Simulation summary

Compound  Symmetry  System  Theory  Result  measured
Li2MgS2  Cm  -  r2SCAN  density 2.05 g/cc; energy relative to competing phases 48 meV per atom; cohesive energy (E_coh) 3.68 eV per atom  -
LaPtGe  Pnma  -  r2SCAN  density 10.32 g/cc; energy relative to competing phases 62 meV per atom; cohesive energy (E_coh) 5.64 eV per atom; density of states at the Fermi level 0.76 per eV per atom  -
TlMoO4  P-3m1  no spin  r2SCAN  density 5.28 g/cc; cohesive energy (E_coh) 4.87 eV per atom  -
AgScS2  R-3m  -  r2SCAN  density 4.63 g/cc; cohesive energy (E_coh) 4.60 eV per atom  -
RbAu4In4  I4/m  -  r2SCAN+rVV10  density 9.92 g/cc; energy relative to competing phases 94 meV per atom; cohesive energy (E_coh) 3.17 eV per atom; density of states at the Fermi level 0.27 per eV per atom  -
Ba2RuO3I  P4/nmm  -  r2SCAN+rVV10  density 6.42 g/cc; energy relative to competing phases 175 meV per atom; cohesive energy (E_coh) 5.09 eV per atom; density of states at the Fermi level 0.25 per eV per atom  -
La2YScO6  R3  -  r2SCAN  density 5.78 g/cc; energy relative to competing phases 47 meV per atom; cohesive energy (E_coh) 7.06 eV per atom  -
Ta3VC4  I4/mmm  -  r2SCAN  density 12.40 g/cc; energy relative to competing phases 27 meV per atom; cohesive energy (E_coh) 8.02 eV per atom; density of states at the Fermi level 0.38 per eV per atom  -
LiAgS  P42/ncm  -  PBEsol  density 4.45 g/cc  -
Nb5Pt6Sn6  C222  -  PBE  density 10.48 g/cc; energy relative to competing phases 40 meV per atom; cohesive energy (E_coh) 5.58 eV per atom; density of states at the Fermi level 0.62 per eV per atom  -
Ba2LuBiO6  R-3  -  r2SCAN  density 8.09 g/cc; energy relative to competing phases -115 meV per atom; cohesive energy (E_coh) 5.45 eV per atom  -
CoMnPdF6  P312  -  r2SCAN+U  density 4.85 g/cc; energy relative to competing phases 32 meV per atom  -
RbCaBr3  Pnma  -  r2SCAN+rVV10  density 3.55 g/cc; energy relative to competing phases 6 meV per atom; cohesive energy (E_coh) 3.71 eV per atom  -
USbN  P4/nmm  -  r2SCAN  density 9.65 g/cc; energy relative to competing phases 53 meV per atom; cohesive energy (E_coh) 5.45 eV per atom; density of states at the Fermi level 0.19 per eV per atom  -
SrCaMn2Ge2  P4mm  -  r2SCAN  density 4.65 g/cc; energy relative to competing phases 7 meV per atom; cohesive energy (E_coh) 3.60 eV per atom  -
FeBr2·2H2O  Cm  -  r2SCAN+U+rVV10  density 3.06 g/cc  -
SrTi2Sb2O  P4/mmm  -  r2SCAN  density 5.53 g/cc; energy relative to competing phases -9 meV per atom; cohesive energy (E_coh) 4.71 eV per atom; density of states at the Fermi level 0.10 per eV per atom  -
delafossite CuGaO2  R-3m  -  r2SCAN  density 6.30 g/cc; energy relative to competing phases -12 meV per atom; cohesive energy (E_coh) 4.61 eV per atom  density = 6.034 g/cm³ (X-ray)
Sr2CoReO6  I4/m  -  r2SCAN  density 7.05 g/cc; energy relative to competing phases -17 meV per atom; cohesive energy (E_coh) 5.63 eV per atom  -
LuNi2Ge2  I4/mmm  -  PBE  density 9.16 g/cc; energy relative to competing phases -30 meV per atom; cohesive energy (E_coh) 4.85 eV per atom; density of states at the Fermi level 0.64 per eV per atom  -
Y3CoRuSi3  Cmc21  -  r2SCAN  density 5.65 g/cc; energy relative to competing phases 33 meV per atom; cohesive energy (E_coh) 5.48 eV per atom; density of states at the Fermi level 0.39 per eV per atom  -
CoF3  Imma  -  r2SCAN+rVV10  density 3.17 g/cc; energy relative to competing phases 48 meV per atom; cohesive energy (E_coh) 4.05 eV per atom  CoF3 (R-3c): cohesive energy = 3.77 eV per atom (heats of formation); CoF3 (hexagonal, R-3c): density = 3.88 g/cm³
SnO(OH)2  Cm  -  r2SCAN+rVV10  density 4.44 g/cc; energy relative to competing phases 89 meV per atom; cohesive energy (E_coh) 4.20 eV per atom  -
Sc4Os3Ga5  Amm2  -  r2SCAN  density 9.21 g/cc; cohesive energy (E_coh) 5.15 eV per atom; density of states at the Fermi level 0.669 per eV per atom  -
Ce3O5F2  R-3m  no spin  r2SCAN  density 6.93 g/cc; cohesive energy (E_coh) 6.55 eV per atom  -
BaPbBiSb  Pmmm  -  optB86b-vdW  density 8.66 g/cc; energy relative to competing phases 58 meV per atom; density of states at the Fermi level 0.62 per eV per atom  -
ZnCrO4  I-4  -  r2SCAN+U  density 2.66 g/cc; energy relative to competing phases 62 meV per atom  -
SrB2O3F2  P21/c  -  r2SCAN  density 4.10 g/cc; energy relative to competing phases 8 meV per atom; cohesive energy (E_coh) 6.25 eV per atom  -
FeThN2  P4/mmm  -  r2SCAN  density 10.17 g/cc; energy relative to competing phases 1 meV per atom; cohesive energy (E_coh) 6.20 eV per atom; density of states at the Fermi level 0.39 per eV per atom  -
Na2Bi2V3F17  P-1  -  r2SCAN+rVV10  density 4.68 g/cc; cohesive energy (E_coh) 4.56 eV per atom  -
VF2  Pbcn  -  r2SCAN+U+rVV10  density 4.04 g/cc; energy relative to competing phases -138 meV per atom  VF2 (tetragonal, P42/mnm): density = 3960 kg/m³
Na4CoO3  Cc  -  r2SCAN  density 2.66 g/cc; energy relative to competing phases 87 meV per atom; cohesive energy (E_coh) 3.49 eV per atom  -